Q: What does ωB97M-V without VV10//ωB97X-D3(BJ) give for gaseous Cr(CO)4(SMe2) (name: tetracarbonyl(dimethyl sulfide)chromium) (remark: not checked against measurements)?
A: The static isotropic electronic polarizability α_iso is 21.5 Å3.

Task: estimate the ωB97M-V without VV10//ωB97X-D3(BJ) result for gaseous Cu(acac)(C2Me2) (name: (acetylacetonato)(2-butyne)copper) (remark: not checked against measurements).
Answer: static isotropic electronic polarizability α_iso 21.3 Å3

Q: What does ωB97M-V without VV10//ωB97X-D3(BJ) give for gaseous TeCl(NHtBu) (name: (tert-butylamido)chlorotellurium) (remark: not checked against measurements)?
A: The static isotropic electronic polarizability α_iso is 16.9 Å3.

Q: What does ωB97M-V without VV10//ωB97X-D3(BJ) give for gaseous Co(iPr-amd)2 (name: bis(N,N'-diisopropylacetamidinato)cobalt) (remark: not checked against measurements)?
A: The static isotropic electronic polarizability α_iso is 38.3 Å3.